Computed values

Formula, Symmetry, Theory, Result
Mo2 Nd2 O7, "I41/a, tetragonal", r²SCAN+U, "single-axis rms displacement u_rms (Nd, 0 K) 0.035 Å; single-axis rms displacement u_rms (Mo, 0 K) 0.031 Å; single-axis rms displacement u_rms (O, 0 K) 0.055 Å"
Au3 Cu1, "Pm-3m, cubic", r2SCAN meta-GGA, "single-axis rms displacement u_rms (Cu, 0 K) 0.052 Å; single-axis rms displacement u_rms (Au, 0 K) 0.034 Å"
Ba2 Ga1 O6 Ta1, "Fm-3m, cubic", r2SCAN meta-GGA, "single-axis rms displacement u_rms (Ba, 0 K) 0.033 Å; single-axis rms displacement u_rms (Ga, 0 K) 0.036 Å; single-axis rms displacement u_rms (Ta, 0 K) 0.026 Å; single-axis rms displacement u_rms (O, 0 K) 0.055 Å"
SrHI, P4/nmm, r²SCAN+rVV10, "single-axis rms displacement u_rms (Sr, 0 K) 0.046 Å; single-axis rms displacement u_rms (H, 0 K) 0.144 Å; single-axis rms displacement u_rms (I, 0 K) 0.045 Å"